| formula | case | method | Wiberg bond order from Ru to the ligand's carbonyl O | smallest WBI between Ru and a coordinated water molecule | largest Wiberg index between ruthenium and any aqua ligand |
|---|---|---|---|---|---|
| [Ru(C5H7O2)(H2O)4]²⁺ in aqueous solution | octahedral, doublet, ligand bound by 2 carbonyl O; ligand, in any protonation state: acetylacetonate | ωB97M-V/SMD//B3LYP-D4 with no outer waters | 0.52 | 0.30 | 0.37 |